With derived from r²SCAN and from diffusion Monte Carlo on cohesion (with LDA's fixed nodes), we obtain for periclase (MgO) a volumetric cohesive energy E_coh/V calculated with diffusion QMC of 0.554 eV/Å³. Calculations on Sc2OSe2 [C2/m] with derived from r²SCAN and from diffusion Monte Carlo on cohesion (with LDA's fixed nodes) yield a volumetric cohesive energy E_coh/V calculated with diffusion QMC of 0.279 eV/Å³. Calculations on olivine-type MgAl2S4 with derived from r²SCAN and from diffusion Monte Carlo on cohesion (with LDA's fixed nodes) yield a volumetric cohesive energy E_coh/V calculated with diffusion QMC of 0.226 eV/Å³. Calculations on calcite-type AlBO3 with derived from r²SCAN and from diffusion Monte Carlo on cohesion (with LDA's fixed nodes) yield a volumetric cohesive energy E_coh/V calculated with diffusion QMC of 0.838 eV/Å³. Calculations on MgB2O4 [Pbcn] with derived from r²SCAN and from diffusion Monte Carlo on cohesion (with LDA's fixed nodes) yield a volumetric cohesive energy E_coh/V calculated with diffusion QMC of 0.648 eV/Å³. With derived from r²SCAN and from diffusion Monte Carlo on cohesion (with LDA's fixed nodes), we obtain for YAlCO [P63mc, No. 186] a volumetric cohesive energy E_coh/V calculated with diffusion QMC of 0.481 eV/Å³. Calculations on Ca3Si8P14 [P21/c, No. 14] with derived from r²SCAN and from diffusion Monte Carlo on cohesion (with LDA's fixed nodes) yield a volumetric cohesive energy E_coh/V calculated with diffusion QMC of 0.196 eV/Å³.